Calculated properties

compound, case, functional, remark, result
amorphous SiO2 surface bearing 4.1 OH groups per nm², "reaction O-H* + RuCpEt(CO)2 → O-Ru(C5H5)(CO)2* + C2H6 (RuCpEt(CO)2 = dicarbonyl(cyclopentadienyl)(ethyl)ruthenium) at a full inhibitor layer of bis(dimethylamino)dimethylsilane (bound by SiMe2(NMe2)2 + H* → SiC4H12N* + C2H7N; 2.1 per nm²), less one molecule per cell,, 1.45 nm² supercell", r2SCAN+rVV10, one patch of a glass that a learned potential made; the reference layer relaxed to a lower form; the slab has a lower form, Bader charge of the reacting O atom at the transition state -1.54 e; Bader charge of the reacting H atom at the transition state 0.36 e; Bader charge of the reacting Ru atom at the transition state 0.93 e; Bader charge of the reacting C atom at the transition state -0.27 e
amorphous HfO2 surface bearing 6.7 OH groups per nm², "reaction O-H* + Y(MeCp)3 → O-Y(MeCp)2* + MeCpH (Y(MeCp)3 = tris(methylcyclopentadienyl)yttrium) at a full inhibitor layer of (dimethylamino)trimethylsilane (bound by SiMe3(NMe2) + H* → SiC3H9* + C2H7N; 2.5 per nm²), 1.19 nm² supercell", r2SCAN+rVV10, "a surface atom is drawn up, over an unknown barrier; an unconfirmed saddle; one patch of a glass that a learned potential made", Bader charge of the reacting O atom at the transition state -1.28 e; Bader charge of the reacting H atom at the transition state 0.36 e; Bader charge of the reacting Y atom at the transition state 2.03 e; Bader charge of the reacting C atom at the transition state -0.21 e